Compound & Space group & System & Theory & Remark & Result \\
\hline
YCo2Si2 & I4/mmm & neutral Y vacancy, 25-atom cell & DFT-PBEsol & - & N(E) within ~0.4 eV of E$_F$ 0.567 states/eV per atom \\
Hf2Nb2C3 & P-1 & neutral Nb interstitial, 35-atom cell & r²SCAN+SOC & - & N(E) within ~0.4 eV of E$_F$ 0.334 states/eV per atom \\
tetragonal Hf$_5$Fe$_4$Al & P4/mmm & - & rMS-RPBEl & - & N(E) within ~0.4 eV of E$_F$ 0.492 states/eV per atom; spin polarisation near the Fermi level 37.32 %; largest on-site spin moment 0.936 μB \\
hexagonal Ti$_3$AsSe$_3$ & P6$_3$/m & - & WC & - & N(E) within ~0.4 eV of E$_F$ 0.692 states/eV per atom \\
monoclinic V$_{10}$Mo & C2/m & - & HISS & - & N(E) within ~0.4 eV of E$_F$ 1.100 states/eV per atom \\
6R-TaSe2 & R3m & La substituting for Ta (site 1 of 2), 1 in 8 & rVV10 & doubtful: the cells may differ in a second way, such as a distortion that only some of them made, so their differences needn't come from the stated change & N(E) within ~0.4 eV of E$_F$ 0.513 states/eV per atom \\
trigonal Zr$_2$O & P-3m1 & - & r²SCAN-L & - & N(E) within ~0.4 eV of E$_F$ 0.351 states/eV per atom \\
orthorhombic SnGe$_5$ & Pmm2 & neutral Ge-on-Sn antisite defect, 24-atom host supercell & DFT-r2SCAN & - & N(E) within ~0.4 eV of E$_F$ 0.038 states/eV per atom \\
trigonal HfTiBr$_6$ & P-31m & neutral Br monovacancy, 24-atom host supercell & HSE06+D3(BJ) & - & N(E) within ~0.4 eV of E$_F$ 0.024 states/eV per atom; spin polarisation near the Fermi level -49.59 %; total magnetic moment per cell 3 μB; largest on-site spin moment 1.387 μB \\
YB6 & Pm-3m & Ru substituting for Y, 1 in 8 & optB88-vdW & - & N(E) within ~0.4 eV of E$_F$ 0.122 states/eV per atom \\
Y3Zr3TaN8 & R-3m & Hf substituting for Zr, 1 in 12 & SG4 & - & N(E) within ~0.4 eV of E$_F$ 0.180 states/eV per atom \\
hexagonal Pd$_6$InSb & P-6m2 & Pb-for-In substitution, site fraction 1/6 & DFT-r2SCAN & - & N(E) within ~0.4 eV of E$_F$ 0.419 states/eV per atom \\
cubic MgZrPtPd & F-43m & neutral Pd-on-Pt antisite defect, 32-atom host supercell & DFT-r2SCAN & - & N(E) within ~0.4 eV of E$_F$ 0.570 states/eV per atom \\
tetragonal ScCoBN & P4/nmm & neutral Co-on-Sc antisite defect, 32-atom host supercell & DFT-r2SCAN & - & N(E) within ~0.4 eV of E$_F$ 0.391 states/eV per atom; spin polarisation near the Fermi level -37.92 %; largest on-site spin moment 2.159 μB \\
orthorhombic ScCrO$_4$ & Cmcm & Mn-for-Cr substitution, site fraction 1/6 & DFT-HSE06 & - & N(E) within ~0.4 eV of E$_F$ 0.000 states/eV per atom; total magnetic moment per cell 7 μB; largest on-site spin moment 1.595 μB \\
Y2IrNi3Ga4 & C222 & Cu substituting for Ni (4-fold site), 1 in 9 & DFT-r2SCAN & - & N(E) within ~0.4 eV of E$_F$ 0.577 states/eV per atom \\
tetragonal Zr$_2$AuAg & I4/mmm & - & r²SCAN+D3(BJ)+SOC & - & N(E) within ~0.4 eV of E$_F$ 0.913 states/eV per atom \\
rhombohedral MgSc$_4$Ag$_2$Zn & R-3m & Pb-for-Mg substitution, site fraction 1/4 & DFT-PBEsol & - & N(E) within ~0.4 eV of E$_F$ 1.029 states/eV per atom \\
In3AlAsSb3 & P3m1 & Cd substituting for Al, 1 in 4 & DFT-r2SCAN & - & N(E) within ~0.4 eV of E$_F$ 0.169 states/eV per atom \\
CuN$_6$O$_{12}$PbTl$_2$ & Fmmm & - & DFT (LDA) & - & N(E) within ~0.4 eV of E$_F$ 0.223 states/eV per atom; largest on-site spin moment 0.000 μB \\
monoclinic zirconium disilicide & C2/c & Mn-for-Zr substitution, site fraction 1/10 & r²SCAN+rVV10 & - & N(E) within ~0.4 eV of E$_F$ 0.226 states/eV per atom; spin polarisation near the Fermi level 6.13 %; total magnetic moment per cell 3.99 μB; largest on-site spin moment 3.664 μB \\
Li$_6$FeCl$_8$ Suzuki phase & - & Br-for-Cl substitution (6-fold site), x_Br = 12.5% & DFT-r2SCAN & doubtful: the average over energy may be far from the value at the Fermi level itself, and can even change the other way & N(E) within ~0.4 eV of E$_F$ 0.280 states/eV per atom \\
orthorhombic Ti$_2$MoC$_3$ & Pnma & Hf-for-Ti substitution (site 1 of 2), site fraction 1/16 & DFT-r2SCAN & - & N(E) within ~0.4 eV of E$_F$ 0.316 states/eV per atom \\
rhombohedral Cu$_2$ZnO$_4$ & R3m & Ga-for-Zn substitution (6-fold site), site fraction 1/4 & DFT-PBEsol & - & N(E) within ~0.4 eV of E$_F$ 0.774 states/eV per atom \\
hexagonal HfZrCGe & P-6m2 & neutral Hf monovacancy, 32-atom host supercell & r²SCAN+SOC & - & N(E) within ~0.4 eV of E$_F$ 0.297 states/eV per atom \\
YRu2Ga2B & P4/mmm & Pt substituting for Ru, 1 in 8 & DFT-r2SCAN & - & N(E) within ~0.4 eV of E$_F$ 0.327 states/eV per atom \\
hexagonal TiWCo$_4$ & P-6m2 & - & DFT-r2SCAN & - & N(E) within ~0.4 eV of E$_F$ 1.121 states/eV per atom; spin polarisation near the Fermi level -28.09 %; largest on-site spin moment 1.765 μB \\
TaVFe4 & F-43m & Ru substituting for Fe, 1 in 16 & optB88-vdW & doubtful & N(E) within ~0.4 eV of E$_F$ 1.402 states/eV per atom; spin polarisation near the Fermi level -4.12 %; total magnetic moment per cell 9.449 μB; largest on-site spin moment 0.939 μB \\
WTiSiC3 & P3m1 & N substituting for C (next to 1 Ti and 3 W), 1 in 12 & DFT-HSE06 & - & N(E) within ~0.4 eV of E$_F$ 0.162 states/eV per atom \\
cubic Ca$_6$Ag$_{16}$N & Im-3m & neutral interstitial Ca, 46-atom host supercell & r²SCAN+D4 & - & N(E) within ~0.4 eV of E$_F$ 0.357 states/eV per atom \\
AgCu2 & Fd-3m & - & HISS & - & N(E) within ~0.4 eV of E$_F$ 0.223 states/eV per atom \\
hexagonal BaSr$_2$Ag$_6$ & P6/mmm & - & DFT-HSE06 & - & N(E) within ~0.4 eV of E$_F$ 0.351 states/eV per atom \\